First-principles data

LiCuAg2Cl4 (space group I-42m) by r2SCAN0 (remark: doubtful: it includes the strain energy of another functional's geometry) -> alloy formation enthalpy from the I-42m parent compounds LiAg3Cl4 and LiCu3Cl4 5.419 meV atom⁻¹